Computed values

## Sn$_{2}$GeW$_{3}$O$_{15}$ in Cm
DFT (r2SCAN) results
remark: doubtful: it includes the strain energy of another functional's geometry
mixing energy relative to SnWO$_{5}$ and GeWO$_{5}$ in the Cm structure: -5.388 meV/atom